Sn3Se2Te (P21/m); DFT-r2SCAN (remark: without LO-TO splitting); highest phonon wavenumber at q = 0 (without LO–TO splitting) 150 cm-1
Si<sub>2</sub>Se (Cmcm, no. 63), under 2 GPa pressure; r2SCAN+rVV10; a 3.872 Å; cell length b 18.83 Å; c 3.588 Å; ρ<sub>calc</sub> 3.431 g/cm^3; average nearest-neighbour interatomic distance 2.305 Å; mean bond length between the Se site and its 2 nearest neighbours 2.310 Å
Ti<sub>4</sub>TaC<sub>5</sub> (I4/m, no. 87); DFT-PBEsol; average volume per atom 10 A^3/atom
VBaF<sub>6</sub> (R-3m, no. 166); PBEsol+U; magnetization M 0.1 Bohr magnetons per atom
TiSn<sub>2</sub>S<sub>2</sub>Se<sub>4</sub> (P-3m1, no. 164); r2SCAN+rVV10; formation energy from the elements -0.8 eV/atom
Mg<sub>3</sub>Sb<sub>2</sub>O<sub>8</sub> (R-3m, no. 166); DFT-r2SCAN; average volume per atom 12 A^3/atom
Cd<sub>2</sub>STe (P-4m2, no. 115), uniaxial strain ∥ [100]: +1.2%; DFT (LDA); calculated E<sub>gap</sub> 0.4 eV
HgPbSe2 (Cm), at 4 GPa; DFT-r2SCAN; ρ<sub>calc</sub> 8.812 g/cm^3; average nearest-neighbour interatomic distance 2.634 Å; mean bond length between the Pb site and its 4 nearest neighbours 2.987 Å
Ba3MgO (Pm-3m); DFT (LDA); N(E) within ~0.4 eV of E<sub>F</sub> 0.971 states/eV per atom
Ga<sub>2</sub>Cd<sub>2</sub>O<sub>5</sub> (R3m, no. 160), at the lattice parameters of Cd<sub>2</sub>In<sub>2</sub>O<sub>5</sub>; DFT (LDA); N(E) within ~0.2 eV of E<sub>F</sub> 0.382 states/eV per atom
Ga<sub>2</sub>TiZn (P4/mmm, no. 123); MS2; average volume per atom 15 A^3/atom
CuZn<sub>3</sub>O<sub>4</sub> (Pm-3m, no. 221); HSE06+D3(BJ); calculated E<sub>gap</sub> 0.0 eV
SnZn<sub>2</sub>Ba<sub>2</sub>As (P-6m2, no. 187); DFT-r2SCAN; N(E) within ~0.2 eV of E<sub>F</sub> 0.728 states/eV per atom; directionally averaged bare plasma frequency 3.073 eV; in-plane Drude plasma frequency 3.683 eV; c-axis Drude plasma frequency 1.095 eV; ρ<sub>0λ</sub> averaged over transport directions 20.54 10⁻¹⁶ Ω m²; basal-plane resistivity scaling figure of merit (ρ<sub>0λ</sub>) 14.67 10⁻¹⁶ Ω m²
ScKO<sub>2</sub> (P4/nmm, no. 129); vdW-DF-cx; calculated minimum vertical band gap 3.705 eV
Al<sub>6</sub>WNbNi<sub>4</sub> (C2/m, no. 12); PET-OMat-S (machine-learned potential); formation energy from the elements -0.4 eV/atom
TaLiN<sub>2</sub> (I-42d, no. 122); vdW-DF-C09; formation energy from the elements -1.3 eV/atom
NbTiHf<sub>2</sub>N (P4/mmm, no. 123); DFT-r2SCAN (remark: without LO-TO splitting); highest phonon wavenumber at q = 0 (without LO–TO splitting) 578 cm-1
Rh<sub>3</sub>Nb<sub>2</sub>W (P4/mmm, no. 123); DFT-r2SCAN (remark: without LO-TO splitting); highest phonon wavenumber at q = 0 (without LO–TO splitting) 220 cm-1
Zr<sub>3</sub>TiO<sub>8</sub> (I-42m, no. 121); r2SCAN+rVV10; formation energy from the elements -3.7 eV/atom
monoclinic NbAlO<sub>4</sub> (C2/m, no. 12); HSE06+BSE; E<sub>b</sub> (lowest direct exciton) 1.083 eV; energy of the first bright exciton 4.432 eV; index of refraction at 589 nm (excitons included) 2.084
Cd<sub>4</sub>MgS<sub>2</sub>Se<sub>3</sub> (R3m, no. 160); DFT-PBEsol; average volume per atom 26 A^3/atom
C4CrSiTi2 (P3m1); PET-OMat-S (machine-learned potential); single-crystal elastic constant C44 58.68 GPa; ν<sub>VRH</sub> 0.329; polycrystalline longitudinal sound velocity 8.113 km/s; shear sound speed (polycrystalline) 4.093 km/s; θ<sub>D</sub> from the mean sound velocity 598.1 K
Li<sub>2</sub>Ca<sub>2</sub>SbBi (P-6m2, no. 187); SG4; wavenumber of the lowest-lying optical phonon at the Brillouin zone centre (negative if imaginary) -64.29 cm-1
Cu<sub>2</sub>PbSrO<sub>2</sub>S<sub>2</sub> (P3m1, no. 156); rev-vdW-DF2; average volume per atom 19 A^3/atom
Ti3Mo3SnGe (R3); r2SCAN+SOC; N(E) within ~0.2 eV of E<sub>F</sub> 0.999 states/eV per atom
Hg<sub>2</sub>Li<sub>2</sub>RbCsTe<sub>4</sub> (Cmm2, no. 35); DFT-r2SCAN; harmonic mean of the directional hole effective masses 1.338 m₀; highest zone-center phonon frequency of the computed cell 311.9 cm-1; E<sub>mix</sub> (ref. CsLiHgTe<sub>2</sub> and RbLiHgTe<sub>2</sub>, both Cmme) 1.601 meV/atom
WSc (P4/nmm, no. 129); DFT-r2SCAN; ρ(300 K) 22 μΩ cm
Ti (P6/mmm), +2.4% uniaxial strain along [1-100]; SG4 (remark: doubtful: the average over energy may be far from the value at the Fermi level itself, and can even change the other way); N(E) within ~0.2 eV of E<sub>F</sub> 0.989 states/eV per atom
K<sub>2</sub>Rb<sub>3</sub>CsAs<sub>2</sub> (P3m1, no. 156), +2% [0001] uniaxial strain, lateral dimensions fixed; DFT (LDA); calculated E<sub>gap</sub> 0.0 eV
CuMoCo (P4/nmm, no. 129); DFT-HSE06; formation energy from the elements 0.5 eV/atom
zinc-blende BeS (F-43m, no. 216), biaxially strained by -3% in the (001) plane; DD-r2SCANH; calculated E<sub>gap</sub> 4.3 eV; vs measured: unstrained BeS (F-43m): band gap 5.5 eV
Hf2RhAg3 (P4mm); DFT-PBEsol; formation energy from the elements -0.3 eV/atom